Computed values

- monoclinic Al4B6O15 (space group #4): G₀W₀@r2SCAN one-shot GW band gap 8.51 eV
- monoclinic Cu2KRbTe2 (space group #8): r2SCAN meta-GGA B_0 22 GPa
- triclinic In7GdSe20 (space group #1): r2SCAN+rVV10 modulus of elasticity in shear 7 GPa, elastic modulus (E) 20 GPa
- orthorhombic PtRhTa (space group #62): r2SCAN meta-GGA net magnetic moment μ 0.00 μB/atom